First-principles data

Q: What does PBEsol on rescaled r²SCAN geometries (VASP) give for Si on C's site at the triple Shockley stacking fault (5,3) on (0001) in SiC in P63mc (4H polytype, Zhdanov numbers counted towards the Si face, charge 0) (remark: not checked against measurements)?
A: The segregation energy at the site closest to the fault plane (relative to the bulk cubic site, negative if bound) is 0.006 eV.

Q: What does scalar-relativistic ωB97M-V give for an isolated pair of neutral Ne and Zn atoms (lowest electronic state found, relative to the separate atoms) (remark: not checked against measurements)?
A: The interatomic potential energy U(r) at r = 0.15 Å is 10106.8 eV, the interatomic potential energy U(r) at r = 0.2 Å is 5765.6 eV, the interatomic potential energy U(r) at r = 0.25 Å is 3662.4 eV, the interatomic potential energy U(r) at r = 0.3 Å is 2440.7 eV, the interatomic potential energy U(r) at r = 0.35 Å is 1640.8 eV and the interatomic potential energy U(r) at r = 0.4 Å is 1134.1 eV.

Q: What does r²SCAN ΔSCF on r²SCAN+rVV10 geometries give for a C atom (bonded to F and 2 C, and to Ir of the surface; one of 2 alike) of intact adsorbed hexafluorobutadiene on adsorbate-free Ir (111) facet (adsorbate coverage of 0.98 per nm²) (remark: not checked against measurements)?
A: The core-level C 1s binding-energy shift (relative to C bonded to 2 C and F in gaseous C4F6, after adding the adsorbate-free surface's work function) is -3.31 eV, the initial-state part of the C 1s shift (relative to C bonded to 2 C and F in gaseous C4F6, after adding the adsorbate-free surface's work function) is 0.07 eV and the final-state (screening) part of the C 1s shift (relative to C bonded to 2 C and F in gaseous C4F6, after adding the adsorbate-free surface's work function) is -3.38 eV.

Task: estimate the r²SCAN+rVV10 on rescaled rev-vdW-DF2 geometries result for Ni in place of one Ir atom 0.3 Å below the Al/Ir-terminated IrAl(110) surface (remark: the same calculation in rev-vdW-DF2 missed its lab check on pure metals).
Answer: substitutional defect formation energy E_f (μ_Ni from ferromagnetic bulk Ni, μ_Ir from bulk Ir) 0.61 eV and segregation energy E_seg with respect to the same type of site at a depth of 4.4 Å (negative if this site is favoured) -0.36 eV

Q: What does r²SCAN ΔSCF on r²SCAN+rVV10 geometries give for a P atom (in C4H10O3P; bonded to 3 O and C) of reacted BuPO3H2 (split into C4H10O3P (on Hf) and H (on O)) on hydroxylated monoclinic HfO2(-111), with 2.3 terminal OH and 2.3 bridging OH per nm² (coverage 0.76 per nm²) (remark: its lab check passed, but had no case like this; other products may be lower)?
A: The P 2p3/2 binding energy (referenced to the vacuum level of the adsorbate-free surface, calibrated to one measured line) is 138.36 eV.

Q: What does DD-r²SCAN give for a substitutional Mn dopant in Si (total magnetization (μB): 2 for q = +1, 3 for q = 0) (remark: may be a broken-symmetry spin state; from an extrapolated curve; such barriers missed their lab check, and real ones can be far lower)?
A: The classical electron-capture energy barrier from the crossing of the configuration-coordinate curves, initial charge +1 is 1.80 eV and the hole capture barrier Eb (classical, CCD, initial charge state q = 0) is 0.07 eV.

Task: estimate the ωB97M-V//r²SCAN+rVV10 result for the reaction F* + MoOCl4 → MoOFCl4* (bound by one of its O in the place of that F) on amorphous Al₂O₃ bearing 7.2 fluorine atoms per square nanometer (simulation cell cross-section 1.11 nm²) (remark: r2SCAN+rVV10 missed its lab check on barriers; one patch of a glass that a learned potential made; the slab has a lower form).
Answer: transition-state energy referenced to the reactants at infinite separation 0.06 eV

Task: estimate the ωB97X-D3(BJ) result for the gas-phase ligand exchange Ru(C2H5)Cp(CO)2 + AlI3 → RuCpI(CO)2 + Al(C2H5)I2.
Answer: Δ‡S at 298 K and 1 bar (singlet PES, referenced to separated reactants) -190.3 J/(mol K) and zero-point energy correction to the activation enthalpy from separated reactants (singlet pathway) -2.2 kJ/mol

Q: What does LC-ωPBE-D3(BJ)/SMD//B3LYP-D4 with no outer waters give for the formation of [Ni(C₃H₄N₂)(OH)(H₂O)₄]⁺ from [Ni(H₂O)₆]²⁺ and C₃H₃N₂⁻ with release of H₂O in aqueous solution (ligand, in any protonation state: imidazole) (remark: the same calculation in ωB97M-V/SMD missed its lab check; the method's mean absolute error on like measurements is 8.8 log units)?
A: The log₁₀ K_bind (25 °C) is 12.7.

Task: estimate the HSE06-D3//r²SCAN+rVV10 result for 1,2,4-triazole adsorbed on amorphous Si2N2O with 1.7 NH2, 3.4 OH and 3.4 NH per nm² (0.85 intact molecules per nm²) (remark: not checked against measurements; one small patch, and a learned potential made the glass; the surface is metastable, as it has a lower form).
Answer: Ead (negative values indicate attraction to the surface) -0.91 eV

Q: What does PBE0-D3(BJ)//ωB97X-D3(BJ) give for the gas-phase dissociation GaEtCl2 → GaCl2 + C2H5 (remark: not checked against measurements)?
A: The BDE at 0 K is 2.91 eV.

Task: estimate the RPBE//rev-vdW-DF2 result for the reaction NH3* + Cl* → NH2* + HCl* on Al/Rh-terminated RhAl(110) (remark: not checked against measurements).
Answer: surface reaction energy ΔE, each adsorbate in its own cell 1.24 eV